Computed values

Within r2SCAN, orthorhombic HoPdSn (space group Pnma) is found to have a superconducting gap parameter Δ without local 4f moments of 0.059 meV, a London magnetic penetration depth with 4f moments neglected of 61 nm, a superconducting coherence length without 4f magnetic moments of 1300 nm, a γ (with electron-phonon mass enhancement) of 4.2 mJ/(K² mol of formula units), a total density of states at EF (spin up + spin down) of 0.41 per eV per atom and an unscreened plasma energy ħω_pl of 3.9 eV. Within r2SCAN, tetragonal PrRuGe (space group P4/nmm) is found to have a superconducting gap parameter Δ without local 4f moments of 0.15 meV, a superconducting gap spread without 4f moments of 41 %, a London magnetic penetration depth with 4f moments neglected of 74 nm, a superconducting coherence length without 4f magnetic moments of 330 nm, a γ (with electron-phonon mass enhancement) of 7.8 mJ/(K² mol of formula units) and a total density of states at EF (spin up + spin down) of 0.73 per eV per atom. ErIr3B2 (space group P6/mmm) was studied in r2SCAN, where its superconducting gap parameter Δ without local 4f moments equals 1.1 meV, its superconducting gap spread without 4f moments equals 93 %, its London magnetic penetration depth with 4f moments neglected equals 64 nm, its superconducting coherence length without 4f magnetic moments equals 51 nm, its γ (with electron-phonon mass enhancement) equals 8.9 mJ/(K² mol of formula units) and its total density of states at EF (spin up + spin down) equals 0.30 per eV per atom. Within r2SCAN, orthorhombic SmIrIn2 (space group Cmcm) is found to have a superconducting gap parameter Δ without local 4f moments of 0.096 meV, a London magnetic penetration depth with 4f moments neglected of 59 nm, a superconducting coherence length without 4f magnetic moments of 740 nm, a γ (with electron-phonon mass enhancement) of 8.0 mJ/(K² mol of formula units), a total density of states at EF (spin up + spin down) of 0.57 per eV per atom and an unscreened plasma energy ħω_pl of 4.1 eV. Within r2SCAN, hexagonal TbNiAl (space group P-62m) is found to have a superconducting gap parameter Δ without local 4f moments of 0.15 meV, a superconducting gap spread without 4f moments of 30 %, a London magnetic penetration depth with 4f moments neglected of 66 nm, a superconducting coherence length without 4f magnetic moments of 330 nm, a γ (with electron-phonon mass enhancement) of 7.8 mJ/(K² mol of formula units) and a total density of states at EF (spin up + spin down) of 0.73 per eV per atom. Within r2SCAN, tetragonal Sm2Pd2Cd (space group P4/mbm) is found to have a superconducting gap parameter Δ without local 4f moments of 0.23 meV, a superconducting gap spread without 4f moments of 78 %, a London magnetic penetration depth with 4f moments neglected of 66 nm, a superconducting coherence length without 4f magnetic moments of 240 nm, a γ (with electron-phonon mass enhancement) of 13 mJ/(K² mol of formula units) and a total density of states at EF (spin up + spin down) of 0.70 per eV per atom. Sm3Rh2 (space group R-3) was studied in r2SCAN, where its superconducting gap parameter Δ without local 4f moments equals 0.12 meV, its London magnetic penetration depth with 4f moments neglected equals 130 nm, its superconducting coherence length without 4f magnetic moments equals 280 nm, its γ (with electron-phonon mass enhancement) equals 10 mJ/(K² mol of formula units), its total density of states at EF (spin up + spin down) equals 0.57 per eV per atom and its unscreened plasma energy ħω_pl equals 1.9 eV. Within r2SCAN, orthorhombic TmNiGe3 (space group Cmmm) is found to have a superconducting gap parameter Δ without local 4f moments of 0.14 meV, a superconducting gap spread without 4f moments of 100 %, a London magnetic penetration depth with 4f moments neglected of 57 nm, a superconducting coherence length without 4f magnetic moments of 730 nm, a γ (with electron-phonon mass enhancement) of 4.2 mJ/(K² mol of formula units) and a total density of states at EF (spin up + spin down) of 0.24 per eV per atom. orthorhombic PrZn3 (space group Pnma) was studied in r2SCAN, where its superconducting gap parameter Δ without local 4f moments equals 0.68 meV, its superconducting gap spread without 4f moments equals 14 %, its London magnetic penetration depth with 4f moments neglected equals 82 nm, its superconducting coherence length without 4f magnetic moments equals 59 nm, its γ (with electron-phonon mass enhancement) equals 11 mJ/(K² mol of formula units) and its total density of states at EF (spin up + spin down) equals 0.65 per eV per atom. Within r2SCAN, cubic DyAg2In (space group Fm-3m) is found to have a superconducting gap parameter Δ without local 4f moments of 0.018 meV, a London magnetic penetration depth with 4f moments neglected of 47 nm, a superconducting coherence length without 4f magnetic moments of 6400 nm, a γ (with electron-phonon mass enhancement) of 4.6 mJ/(K² mol of formula units), a total density of states at EF (spin up + spin down) of 0.35 per eV per atom and an unscreened plasma energy ħω_pl of 4.9 eV. Within r2SCAN, tetragonal TmCuAs2 (space group P4/nmm) is found to have a superconducting gap parameter Δ without local 4f moments of 0.073 meV, a superconducting gap spread without 4f moments of 210 %, a London magnetic penetration depth with 4f moments neglected of 44 nm, a superconducting coherence length without 4f magnetic moments of 2200 nm, a γ (with electron-phonon mass enhancement) of 2.4 mJ/(K² mol of formula units) and a total density of states at EF (spin up + spin down) of 0.17 per eV per atom. Within r2SCAN, hexagonal NdNiP (space group P63/mmc) is found to have a superconducting gap parameter Δ without local 4f moments of 0.061 meV, a London magnetic penetration depth with 4f moments neglected of 75 nm, a superconducting coherence length without 4f magnetic moments of 760 nm, a γ (with electron-phonon mass enhancement) of 6.9 mJ/(K² mol of formula units), a total density of states at EF (spin up + spin down) of 0.69 per eV per atom and an unscreened plasma energy ħω_pl of 3.1 eV.